Calculated properties

pristine Au(111), surface Au atom (bonded to 9 Au, and to Al of the adsorbate; 0.1 Å above the adsorbate-free surface's top heavy atom; one of 2 alike) beside the adsorbed product of the step AlMe3 → AlMe2* + Me*, coverage 0.86 per nm² by RPBE ΔSCF on r²SCAN+rVV10 geometries (remark: its lab check passed, but had no case like this; the real surface's full reconstruction is left out; the product may have lower forms) → Au 4f7/2 core-level binding energy (CLBE, Fermi-level reference, aligned to one measured peak) 83.94 eV, ΔEB(Au 4f7/2) relative to the substrate line 0.00 eV